Calculated properties

PBEsol run on ZrO₂:Zn (Pca2₁, 3.12% cation-site substitution, 1.56% of O sites vacant for charge balance), (111) film at 0% biaxial strain, one quasi-random Zr31ZnO63 cell, lowest unconstrained path found for polarization reversal in 32 formula units (remark: not checked against measurements) finished: polarisation switching barrier = 24.2 meV per formula unit
PBEsol run on wurtzite ZnO with Co on 4.17% of the cation sites, stress-free, one quasi-random Zn46Co2O48 cell, lowest unconstrained path found for polarization reversal in 48 formula units (remark: not checked against measurements; a structure has almost no gap, so the k-mesh may be too coarse) finished: polarisation switching barrier = 58.3 meV per formula unit
r2SCAN run on Y- and Nb-codoped o-HfO₂ (Pca2₁), Y at 6.25% and Nb at 6.25% of the cation sublattice, (001) film at 0% biaxial strain, one quasi-random Hf28Y2Nb2O64 cell, uniform polarization reversal with oxygen crossing the cation planes, through Pbcm (remark: not checked against measurements) finished: polarisation switching barrier = 172.1 meV per formula unit, energy difference between the reversed and initial states at fixed dopant positions = 1.1 meV per formula unit, P_sp (half the switching charge along c) = 69.4 μC/cm2
HSE06 on r²SCAN+rVV10 geometries run on polar orthorhombic (Pca21) Hf0.5Zr0.5O2 with Ba on 6.25% of the cation sites and compensating vacancies on 3.12% of the O sites, (111) film at -2% biaxial strain, one quasi-random Hf15Zr15Ba2O62 cell, uniform polarization reversal with oxygen crossing the cation planes, through Pbcm (remark: not checked against measurements) finished: polarisation switching barrier = 126.8 meV per formula unit
HSE06 on r²SCAN+rVV10 geometries run on Pca2₁ HfO₂:C (1.56% anion-site substitution, 1.56% of O sites vacant for charge compensation), stress-free, Hf32CO62 cell, lowest unconstrained path found for polarization reversal in 32 formula units (remark: not checked against measurements) finished: polarisation switching barrier = 44.7 meV per formula unit
r²SCAN+rVV10 run on Hf₀.₂₅Zr₀.₇₅O₂:Mg (Pca2₁, 3.12% cation-site substitution, 1.56% of O sites vacant for charge balance), stress-free, one quasi-random Zr24Hf7MgO63 cell, lowest unconstrained path found for polarization reversal in 32 formula units (remark: not checked against measurements; its saddle is one of uniform reversal) finished: polarisation switching barrier = 34.4 meV per formula unit
LDA run on polar orthorhombic (Pca21) ZrO2 with Lu on 6.25% of the cation sites and compensating vacancies on 1.56% of the O sites, (001) film at -2% biaxial strain, one quasi-random Zr30Lu2O63 cell, uniform polarization reversal with the polar and spacer layers swapping roles (remark: not checked against measurements) finished: polarisation switching barrier = 31.2 meV per formula unit, energy difference between the reversed and initial states at fixed dopant positions = 19.7 meV per formula unit, P_sp (half the switching charge along c) = 54.9 μC/cm2
PBEsol run on polar orthorhombic (Pca21) HfO2 with Er on 6.25% of the cation sites and compensating vacancies on 1.56% of the O sites, (111) film at -2% biaxial strain, one quasi-random Hf30Er2O63 cell, lowest unconstrained path found for polarization reversal in 32 formula units (remark: not checked against measurements) finished: polarisation switching barrier = 33.1 meV per formula unit
r2SCAN run on HfO₂:Nd (Pca2₁, 6.25% cation-site substitution, 1.56% of O sites vacant for charge balance), (111) film at 0% biaxial strain, one quasi-random Hf30Nd2O63 cell, uniform polarization reversal with the polar and spacer layers swapping roles (remark: not checked against measurements) finished: polarisation switching barrier = 65.7 meV per formula unit, energy difference between the reversed and initial states at fixed dopant positions = 22.8 meV per formula unit, P_sp (half the switching charge along c) = 45.9 μC/cm2
r²SCAN+rVV10 run on Hf₀.₅Zr₀.₅O₂:Y (Pca2₁, 12.5% cation-site substitution, 3.12% of O sites vacant for charge balance), (001) film at +2% biaxial strain, one quasi-random Hf14Zr14Y4O62 cell, uniform polarization reversal with oxygen crossing the cation planes, through Pbcm (remark: not checked against measurements) finished: polarisation switching barrier = 172.9 meV per formula unit, energy difference between the reversed and initial states at fixed dopant positions = 22.0 meV per formula unit, P_sp (half the switching charge along c) = 70.3 μC/cm2
r2SCAN run on Sr- and Mo-codoped o-HfO₂ (Pca2₁), Sr at 3.12% and Mo at 3.12% of the cation sublattice, stress-free, one quasi-random Hf30SrMoO64 cell, uniform polarization reversal with the polar and spacer layers swapping roles (remark: not checked against measurements; another path to the same state is lower) finished: polarisation switching barrier = 45.2 meV per formula unit
HSE06 on r²SCAN+rVV10 geometries run on polar orthorhombic (Pca21) HfO₂ with S on 1.56% of the anion sites, stress-free, Hf32O63S cell, uniform polarization reversal with the polar and spacer layers swapping roles (remark: not checked against measurements; may be too low, as this method's own top may lie elsewhere) finished: polarisation switching barrier = 42.9 meV per formula unit
LDA run on HfO₂:Gd (Pca2₁, 12.5% cation-site substitution, 3.12% of O sites vacant for charge balance), (001) film at -2% biaxial strain, one quasi-random Hf28Gd4O62 cell, uniform polarization reversal with oxygen crossing the cation planes, through Pbcm (remark: not checked against measurements) finished: polarisation switching barrier = 185.5 meV per formula unit, energy difference between the reversed and initial states at fixed dopant positions = 25.1 meV per formula unit, P_sp (half the switching charge along c) = 72.9 μC/cm2
r2SCAN run on polar orthorhombic (Pca21) HfO2 with Gd on 6.25% of the cation sites and compensating vacancies on 1.56% of the O sites, (001) film at -1% biaxial strain, one quasi-random Hf30Gd2O63 cell, lowest unconstrained path found for polarization reversal in 32 formula units (remark: not checked against measurements; the path passes a structure below both polar states) finished: polarisation switching barrier = 31.7 meV per formula unit
r2SCAN run on wurtzite Al0.67Sc0.33N with Ca on 2.08% of the cation sites and Ti on 2.08% of the cation sites, stress-free, one quasi-random Al30Sc16TiCaN48 cell, lowest unconstrained path found for polarization reversal in 48 formula units (remark: not checked against measurements) finished: polarisation switching barrier = 76.2 meV per formula unit
HSE06 on r²SCAN+rVV10 geometries run on wurtzite GaN with Li on 4.17% of the cation sites and Ti on 8.33% of the cation sites, stress-free, one quasi-random Ga42Ti4Li2N48 cell, uniform polarization reversal through the layered hexagonal structure (remark: not checked against measurements) finished: polarisation switching barrier = 379.4 meV per formula unit
r²SCAN+rVV10 run on wurtzite GaN co-doped with Be (8.33% of cation sites) and Hf (8.33% of cation sites), stress-free, one quasi-random Ga40Be4Hf4N48 cell, uniform polarization reversal through the layered hexagonal structure (remark: not checked against measurements) finished: polarisation switching barrier = 366.6 meV per formula unit, energy difference between the reversed and initial states at fixed dopant positions = -5.4 meV per formula unit, P_sp (half the switching charge along c) = 130.2 μC/cm2
r2SCAN run on wurtzite Al₀.₇₅Sc₀.₂₅N co-doped with Ca (2.08% of cation sites) and Si (2.08% of cation sites), stress-free, one quasi-random Al34Sc12SiCaN48 cell, lowest unconstrained path found for polarization reversal in 48 formula units (remark: not checked against measurements) finished: polarisation switching barrier = 71.0 meV per formula unit
LDA run on La/F co-substituted polar orthorhombic ZrO₂, La at 6.25% of the cation sublattice and F at 3.12% of the anion sublattice, stress-free, one quasi-random Zr30La2O62F2 cell, uniform polarization reversal with oxygen crossing the cation planes, through Pbcm (remark: not checked against measurements) finished: polarisation switching barrier = 136.4 meV per formula unit, energy difference between the reversed and initial states at fixed dopant positions = 5.1 meV per formula unit, P_sp (half the switching charge along c) = 66.6 μC/cm2
r²SCAN+rVV10 run on HfO₂:Y (Pca2₁, 6.25% cation-site substitution, 1.56% of O sites vacant for charge balance), (111) film at -1% biaxial strain, one quasi-random Hf30Y2O63 cell, uniform polarization reversal with oxygen crossing the cation planes, through Pbcm (remark: not checked against measurements) finished: polarisation switching barrier = 158.9 meV per formula unit, energy difference between the reversed and initial states at fixed dopant positions = 6.0 meV per formula unit, P_sp (half the switching charge along c) = 66.7 μC/cm2, out-of-plane P_s = 39.3 μC/cm2
HSE06 on r²SCAN+rVV10 geometries run on polar orthorhombic (Pca21) ZrO2 with Ga on 6.25% of the cation sites and compensating vacancies on 1.56% of the O sites, (001) film at +2% biaxial strain, one quasi-random Zr30Ga2O63 cell, uniform polarization reversal with oxygen crossing the cation planes, through Pbcm (remark: not checked against measurements) finished: polarisation switching barrier = 191.5 meV per formula unit
PBEsol run on polar orthorhombic (Pca21) HfO2 with Ca on 6.25% of the cation sites and compensating vacancies on 3.12% of the O sites, (001) film at -2% biaxial strain, one quasi-random Hf30Ca2O62 cell, uniform polarization reversal with the polar and spacer layers swapping roles (remark: not checked against measurements) finished: polarisation switching barrier = 72.4 meV per formula unit, energy difference between the reversed and initial states at fixed dopant positions = 54.7 meV per formula unit, P_sp (half the switching charge along c) = 52.2 μC/cm2
PBEsol run on wurtzite Al0.75Sc0.25N with Hf on 6.25% of the cation sites and compensating vacancies on 2.08% of the cation sites, (0001) film at +2% biaxial strain, one quasi-random Al32Sc12Hf3N48 cell, lowest unconstrained path found for polarization reversal in 48 formula units (remark: not checked against measurements) finished: polarisation switching barrier = 32.1 meV per formula unit
r2SCAN run on HfO₂:In (Pca2₁, 6.25% cation-site substitution, 1.56% of O sites vacant for charge balance), (001) film at -2% biaxial strain, one quasi-random Hf30In2O63 cell, uniform polarization reversal with the polar and spacer layers swapping roles (remark: not checked against measurements) finished: polarisation switching barrier = 70.5 meV per formula unit, energy difference between the reversed and initial states at fixed dopant positions = 12.6 meV per formula unit, P_sp (half the switching charge along c) = 54.3 μC/cm2
r2SCAN run on wurtzite AlN co-doped with Mg (8.33% of cation sites) and Si (8.33% of cation sites), (0001) film at +3% biaxial strain, one quasi-random Al40Mg4Si4N48 cell, uniform polarization reversal through the layered hexagonal structure (remark: not checked against measurements) finished: polarisation switching barrier = 218.2 meV per formula unit, energy difference between the reversed and initial states at fixed dopant positions = 2.3 meV per formula unit, P_sp (half the switching charge along c) = 121.2 μC/cm2
HSE06 on r²SCAN+rVV10 geometries run on wurtzite Al₀.₇₅Sc₀.₂₅N co-doped with Mg (2.08% of cation sites) and Hf (2.08% of cation sites), stress-free, one quasi-random Al34Sc12HfMgN48 cell, lowest unconstrained path found for polarization reversal in 48 formula units (remark: not checked against measurements) finished: polarisation switching barrier = 66.5 meV per formula unit
r2SCAN run on Si- and Ti-codoped o-ZrO₂ (Pca2₁), Si at 3.12% and Ti at 3.12% of the cation sublattice, stress-free, one quasi-random Zr30SiTiO64 cell, lowest unconstrained path found for polarization reversal in 32 formula units (remark: not checked against measurements; the polar phase is strongly distorted) finished: polarisation switching barrier = 0.5 meV per formula unit
r2SCAN run on wurtzite AlN co-doped with Li (2.08% of cation sites) and Hf (4.17% of cation sites), stress-free, one quasi-random Al45Hf2LiN48 cell, lowest unconstrained path found for polarization reversal in 48 formula units (remark: not checked against measurements) finished: polarisation switching barrier = 76.8 meV per formula unit
r2SCAN run on polar orthorhombic (Pca21) Hf0.5Zr0.5O2 with Ge on 3.12% of the cation sites and Ti on 3.12% of the cation sites, stress-free, one quasi-random Hf15Zr15GeTiO64 cell, uniform polarization reversal with the polar and spacer layers swapping roles (remark: not checked against measurements; another path to the same state is lower) finished: polarisation switching barrier = 37.1 meV per formula unit
LDA run on polar orthorhombic (Pca21) Hf0.5Zr0.5O2 with Al on 6.25% of the cation sites and Ta on 6.25% of the cation sites, (001) film at 0% biaxial strain, one quasi-random Hf14Zr14Al2Ta2O64 cell, uniform polarization reversal through the tetragonal structure (remark: not checked against measurements; the tetragonal structure is distorted) finished: polarisation switching barrier = 45.1 meV per formula unit, energy difference between the reversed and initial states at fixed dopant positions = 3.4 meV per formula unit, P_sp (half the switching charge along c) = 52.4 μC/cm2
PBEsol run on wurtzite ZnO with Li on 8.33% of the cation sites and B on 8.33% of the cation sites, stress-free, one quasi-random Zn40Li4B4O48 cell, uniform polarization reversal through the layered hexagonal structure (remark: not checked against measurements) finished: polarisation switching barrier = 159.8 meV per formula unit, energy difference between the reversed and initial states at fixed dopant positions = -1.5 meV per formula unit, P_sp (half the switching charge along c) = 89.4 μC/cm2
r2SCAN run on wurtzite GaN co-doped with Zn (6.25% of cation sites) and W (2.08% of cation sites), stress-free, one quasi-random Ga44Zn3WN48 cell, uniform polarization reversal through the layered hexagonal structure (remark: not checked against measurements) finished: polarisation switching barrier = 435.9 meV per formula unit, energy difference between the reversed and initial states at fixed dopant positions = -3.3 meV per formula unit, P_sp (half the switching charge along c) = 132.5 μC/cm2